Simulation summary

r²SCAN gives Nb3Ge in P4/mmm a G of 42 GPa and a Young's modulus E of 116 GPa.
r²SCAN+U predicts that Ni4Ta2O9 in P-3c1 has a G of 77 GPa and a Young's modulus E of 204 GPa.
r²SCAN gives YCu3Ti4O12 in Im-3, no. 204 a G of 114 GPa and a Young's modulus E of 293 GPa.
r²SCAN+U gives Au4MoO5 in I-4 a G of 6 GPa and a Young's modulus E of 16 GPa.
r²SCAN gives SrCaBN2Cl in R3m a G of 20 GPa and a Young's modulus E of 54 GPa.
r²SCAN+rVV10 gives ReN2H in P63mc a G of 71 GPa and a Young's modulus E of 189 GPa.
r²SCAN predicts that Nb6GaC4 in Cmcm, no. 63 has a G of 138 GPa and a Young's modulus E of 346 GPa.
r²SCAN gives NiPd4SnSi in P4/mmm, no. 123 a G of 67 GPa and a Young's modulus E of 179 GPa.
r²SCAN+rVV10 predicts that ordered Ba1.5Sr0.5C3 in P-1, no. 2 has a G of 25 GPa and a Young's modulus E of 66 GPa.
PBEsol gives Ti12Ga5C6Te in P-6m2 a G of 113 GPa and a Young's modulus E of 272 GPa.
r²SCAN+rVV10 predicts that K5Bi4SbSe2S8 in R-3m, no. 166 has a G of 26 GPa and a Young's modulus E of 65 GPa.
r²SCAN gives AlNbO3 in P-6m2, no. 187 a G of 139 GPa and a Young's modulus E of 352 GPa.